Compound  Space group  Case  Method  Remark  Result
epsilon-HfH2  #139  (001) in-plane biaxial strain of +1.6%, no out-of-plane cell relaxation  PET-MAD-S 1.6 (machine-learned potential)  doubtful: it relaxed to a cell whose proportions differ from the given one's by over 8%  E_strain 3.701 meV atom⁻¹; mean in-plane stress σ∥ (positive = tensile) 4.200 GPa
zinc-blende ZnS  -  uniaxial ε_[111] = +1%, ε⊥ = 0  PET-MAD-S 1.6 (machine-learned potential)  -  E_strain 0.825 meV atom⁻¹; uniaxial stress (+ tensile, − compressive) 1.350 GPa
rhombohedral HfSiC2  #160  (0001) biaxial strain, ε = +0.5%  PBEsol  -  E_strain 0.556 meV atom⁻¹; mean in-plane stress σ∥ (positive = tensile) 1.647 GPa
tetragonal TiCd  #129  (001) in-plane biaxial strain of +3%, no out-of-plane cell relaxation  vdW-DF-C09  doubtful  E_strain 22.50 meV atom⁻¹